First-principles data

formula & case & theory & Bader charge of Ge (mean over 2 atoms 2.5 Å from the defect's centre) [e] & Bader charge of Ge (one atom 2.8 Å from the defect's centre) [e] & Bader charge of Ge (one atom 3.1 Å from the defect's centre) [e] & Bader charge of Ge (mean over 2 atoms 3.2 Å from the defect's centre) [e] & Bader charge of Ge (mean over 2 atoms 3.8 Å from the defect's centre) [e] & Bader charge of Ge (mean over 2 atoms 3.9 Å from the defect's centre) [e] \\
\hline
diamond-cubic Ge & nearest-neighbor Al$_\text{Ge}$–N$_\text{Ge}$ pair, experimental lattice constants, q = -2 & DFT-r2SCAN & 0.52 & -0.40 & -0.01 & -0.41 & -0.02 & -0.01 \\